First-principles data

According to DFT (PBEsol), CdZnHg2STe3 [Amm2] has a V/N of 30.3 Å^3/atom.
According to r²SCAN-L, Y3AlSe2 [Immm] has a V/N of 24.9 Å^3/atom.